Calculated properties

## Ag9In2Sn (P2/m), Li substituting for Ag (site 4 of 4), 1 in 18
DFT (PBE) results
remark: doubtful: it includes the strain energy of another functional's geometry
substitution energy: -0.76 eV

## trigonal TiTaAlC (P-3m1)
r²SCAN+SOC results
remark: doubtful: it includes the strain energy of another functional's geometry
formation energy: -0.73 eV per atom

## orthorhombic Pd₃Ru₂PtSi₃ (Amm2)
LAK results
remark: doubtful: it includes the strain energy of another functional's geometry
formation energy: -0.46 eV per atom

## tetragonal Tl₂AlInSe₄ (I-42m)
DFT (PBEsol) results
computed band gap: 0.38 eV

## CuPt-type InGaP₂(11-20), film 8.1 angstroms in thickness
PBEsol+D3(BJ) results
electron affinity: 4.01 eV

## rhombohedral ScSbSeTe₂ (R3m), freestanding sheet, 1 layer thick
PBE+D3(BJ) results
mean distance to the nearest neighbour: 2.883 Å
height between the outermost atoms: 6.891 Å
lattice constant a: 4.071 Å

## AlVC2 (P3m1), W substituting for V (5-fold site), under +2% of biaxial strain in the (0001) plane (on the ordered crystal's own axes), 1 in 8
DFT (PBE) results
density of states within about 0.4 eV of the Fermi level: 0.352 states/eV per atom

## C54 TiGe2 (Fddd), (001) surface, 8.8 Å film
DFT (PBE) results
work function: 3.86 eV

## 2H-MoTe2 (P63/mmc), sheet, 2 layers
rev-vdW-DF2 results
ionization potential: 4.93 eV
lab value: MoTe2 (P63/mmc): ionisation energy = 4.9 eV ((0001) face, photoemission)

## TaNbC2 (P-6m2)
PET-OMat-S (machine-learned potential) results
shear modulus (Hill average): 105.5 GPa
Young's modulus (Hill average): 280.2 GPa
elastic constant C11: 440.6 GPa
elastic constant C12: 179.6 GPa
elastic constant C13: 151.6 GPa
elastic constant C33: 618.9 GPa

## CoNiSi4 (R-3m), (11-20) surface, 5.7 Å film
MACE-MPA-0 (machine-learned potential) results
surface energy: 1.40 J/m²

## monoclinic Ga₅PAs₄ (Cm), neutral missing gallium atom (VGa) (site 2 of 5), 30-site supercell
r²SCAN+D3(BJ) results
computed widest gap near the Fermi level: 0.821 eV
computed gap between filled and empty levels: 0.000 eV
lab value: undoped GaP0.2As0.8 (alloy, F-43m): band gap = 1.65 eV (300 K, direct, electroreflectance)